Crystal, System, Theory, dTS(O–Si) of the bond formed in the reaction [angstrom], dTS(C–Si) of the bond formed in the reaction [angstrom], Transition-state distance of the cleaved Si-Si bond [angstrom], Lower limit of the transition-state imaginary frequency [cm^-1]
Si(100)-(2×1) with H-Si-Si-H surface dimers (one H per dimer atom), "reaction AcOH → C2H4O2* (in which the surface's Si-Si bond parts; AcOH = acetic acid), 1.18 nm² of surface per supercell", r2SCAN+rVV10, 1.80, 3.13, 3.20, 202